Calculated properties

crystal  system  functional  remark  result
oxygen interstitial (O_i) in a-In-Ga-Zn-O with In:Ga:Zn = 4:2:3  averaged across sites  DFT-r2SCAN  a learned potential made the glass; not checked against measurements; it may sooner change its charge at most sites; a lower hop is often missed  lowest single-hop barrier (charge 0, the O-O bond passes to another pair of O) 0.97 eV
H at an interstitial site in amorphous In-Nb oxide (In:Nb = 5:1 at. ratio)  averaged across sites  DD-PBE0  a learned potential made the glass; not checked against measurements; in r2SCAN it would probably ionise first at some sites  min. hopping barrier (single hop), H moving among metals, charge state -1 0.96 eV
O at an interstitial site in amorphous Ga-Zn oxide (Ga:Zn = 1:2 at. ratio)  averaged across sites  DFT-r2SCAN  a learned potential made the glass; not checked against measurements; it may sooner change its charge at most sites; a lower hop is often missed  lowest single-hop barrier (charge 0, the O-O bond passes to another pair of O) 1.08 eV
low-density amorphous InGaZnO4 (5.24 g/cm³) containing one interstitial O2 molecule  mean over sites beside voids  HSE06 (relaxed in HSE06)  a learned potential made the glass; not checked against measurements; only 4 of 8 sites gave a value; it may sooner change its charge at most sites; a lower hop is often missed; one hop doesn't show how mobile it is; the sites that gave a value needn't be typical  lowest Em (single O2 hop, q = 0) 2.02 eV
hydrogen interstitial (H_i) in a-In-Ga-Mg-O with In:Ga:Mg = 1:1:1  average over 4 sites with 1 In and 2 Mg in the first cation shell of the hydroxyl O  DFT-HSE06  a learned potential made the glass; not checked against measurements  minimum activation energy for a single proton jump to another O, charge state +1 1.04 eV
H at an interstitial site in amorphous In-Sb oxide (In:Sb = 5:1 at. ratio)  averaged across sites  HSE06 (relaxed in HSE06)  a learned potential made the glass; not checked against measurements; only 4 of 12 sites gave a value; a larger cell would probably lower r2SCAN's barrier at most sites  Ea,min of the single hop from H on metal to hydroxyl, q = -1 0.73 eV
interstitial H in amorphous In-Ga-Zn oxide (In:Ga:Zn = 2:2:1)  mean over 3 sites with 1 In + 1 Zn around the hydroxyl's O  DFT-HSE06  a learned potential made the glass; not checked against measurements  minimum activation energy for a single proton jump to another O, charge state +1 0.56 eV
interstitial O2 molecule in a-InGaZnO of composition In:Ga:Zn = 3:2:1  mean over sites beside voids  DFT-r2SCAN  a learned potential made the glass; not checked against measurements; it may sooner change its charge at most sites; a lower hop is often missed; one hop doesn't show how mobile it is; the sites that gave a value needn't be typical  lowest Em (single O2 hop, q = 0) 1.82 eV
a-Ga2O3:Cl_i  mean over 4 sites with 2 Ga around the defect's anion  DFT-HSE06  a learned potential made the glass; not checked against measurements; a lower hop is often missed; one hop doesn't show how mobile it is  lowest barrier to a single site-to-site hop of Cl, q = -1 2.17 eV
fluorine interstitial (F_i) in a-In-Ga-Zn-O with In:Ga:Zn = 3:1:1  averaged across sites  DD-PBE0  a learned potential made the glass; not checked against measurements; a lower hop is often missed; one hop doesn't show how mobile it is  lowest barrier to a single site-to-site hop of F, q = -1 0.90 eV
O at an interstitial site in amorphous Ga-Zn oxide (Ga:Zn = 2:1 at. ratio)  averaged across sites  DFT-r2SCAN  a learned potential made the glass; not checked against measurements; it may sooner change its charge at most sites; a lower hop is often missed  lowest single-hop barrier (charge 0, the O-O bond passes to another pair of O) 1.03 eV
H at an interstitial site in amorphous In-Ta oxide (In:Ta = 5:1 at. ratio)  averaged across sites  DD-PBE0  a learned potential made the glass; not checked against measurements  minimum activation energy for a single proton jump to another O, charge state +1 0.60 eV